{"formula": "(010) SnSeTe surface", "sg": "Pnma, #62", "case": "8.0 Å film", "xc": "MS-B86bl", "remark": "doubtful: it includes the strain energy of another functional's geometry", "surface formation energy [J m-2]": 0.17}
{"formula": "Ge4SeTe3", "sg": "Cm", "xc": "HSE06 hybrid DFT", "calculated largest eigenvalue gap in the neighborhood of the Fermi level [eV]": 0.783, "calculated electronic gap between occupied and empty levels [eV]": 0.783}
{"formula": "Cd3HgTe4", "sg": "Amm2, #38", "case": "sulfur substitutional on tellurium (next to 4 Cd), 1 in 16", "xc": "DFT (PBEsol)", "substitution energy E_sub [eV]": -0.32}
{"formula": "silver trifluoride", "sg": "Im-3, #204", "xc": "r2SCAN meta-GGA", "DOS within ~0.4 eV of E_F [states/eV per atom]": 0.243}